Calculated properties

Within r²SCAN+U, Li4CoTeO6 (C2) (remark: the magnetic order is undecided) is found to have a site magnetic moment (max.) of 2.60 Bohr magnetons, a saturation magnetization of 0.31 T and an energy advantage of parallel spin alignment over the best alternative arrangement of 0.0 meV per magnetic atom.
Within r²SCAN+U, Cu11Mn13O32 (C2/m) is found to have a bulk modulus K of 163 GPa.
Within r²SCAN+DMFT at 600 K with a fixed double counting, GaCo4Ge3 (R3) is found to have a DMFT luminous transmittance of a 10 nm thick metallic film of 24 %, a band gap in the paramagnetic state (DMFT optics) of 0.0 eV, a ratio of DMFT to DFT optical spectral weight up to 0.5 eV of 87 %, an optical absorption coefficient α at λ = 5000 nm (DMFT) of 15.2 per μm, a DMFT reflectance at 5000 nm of 72 % and an α_sol (flat surface, DMFT) of 48.6 %.
Within DFT (r2SCAN), tarbuttite (zinc hydroxyphosphate) is found to have a density of 4.15 g/cc, a formation energy with respect to competing phases of -18 meV/atom and a cohesive energy of the solid of 4.44 eV atom⁻¹. Experiment gives it a density of 4.14 g/cm³ (tarbuttite).
sodium thioantimonite (Na3SbS3) (P2_13) was studied in r²SCAN+rVV10, where its volume equals 22.6 Å³ per atom.
Within DFT (r2SCAN), CoMgF6 (R-3) is found to have a bulk modulus K of 24 GPa.
Within DFT (r2SCAN), Al5CoMn (Cmcm) is found to have a site magnetic moment (max.) of 2.47 Bohr magnetons, a saturation magnetization of 0.00 T, a spin polarization ratio at the Fermi energy (absolute value) of 0.00 % and an energy advantage of parallel spin alignment over the best alternative arrangement of -14 meV per magnetic atom.
Within Boltzmann equation in r²SCAN, La2Be2O5 (C2/c) is found to have a fractional contribution of intermode tunnelling to κph at T = 300 K from the phonon Boltzmann equation in r2SCAN of 21.85 %, a r2SCAN anisotropy ratio (max/min) of the lattice thermal conductivity κL at 300 K of 1.16, a minimum over directions of the r2SCAN lattice thermal conductivity (LTC) at 300 K of 2.47 W m⁻¹ K⁻¹, a mode-averaged phonon linewidth normalized by frequency at 300 K with the r2SCAN meta-GGA of 3.2 % and an orientation-averaged phonon thermal conductivity at 300 K from r²SCAN Boltzmann transport calculations of 2.71 W m⁻¹ K⁻¹. Experiment gives it a thermal conductivity of 0.047 W/(cm K) (monoclinic, single crystal).